PBEsol gives interstitial B at the coincidence interface of Si-terminated NiSi2(111) with O-terminated α-quartz SiO2(0001) (one impurity atom per 0.88 nm², near-coincidence match of 7:4 surface cells, in-plane rotation 19.1°, misfit accommodated by straining SiO2 2.4% and 2.4%) (remark: not checked against measurements; an idealized interface, with no sites tried inside the SiO2; the partner has distorted; may depend strongly on the coverage) a segregation energy for the energetically preferred site, interstitial solute in bulk NiSi2 as reference (negative = stable segregation) of -2.99 eV.